Ba$_{3}$NpTi$_{2}$O$_{9}$ (space group P-3m1); r²SCAN; effective mass of holes in the a–b plane: 8.9 m_e; effective mass of holes in the c direction: 24 m_e
CaPtInSn (space group C2/m); r²SCAN; Pt–Sn nearest-neighbor distance: 2.75 Å; Pt–In nearest-neighbor distance: 2.78 Å; Ca–Pt nearest-neighbor distance: 3.03 Å